Compound & Symmetry & Method & Magnetization M [μB per atom] \\
\hline
Sr2YWO6 & C2/m & r2SCAN+U & 0.00 \\
Ce1 Cl5 Y1 & P2$_{1}$/m & r2SCAN+U & 0.29 \\
K1 Rb2 Te4 U1 & P2/m & r2SCAN+rVV10 & 0.00 \\
Y5Cu & P4/mmm & DFT (r2SCAN) & 0.00 \\
Mn2(SO4)3 & C2/c & r2SCAN+U & 0.47 \\
CrRhZnGa & F-43m & DFT (r2SCAN) & 0.83 \\
Mn1 Mo1 Nb2 & Pmma & DFT (r2SCAN) & 0.00 \\
Cs2NaCu2Cl6 & C2/m & r2SCAN+U+rVV10 & 0.09 \\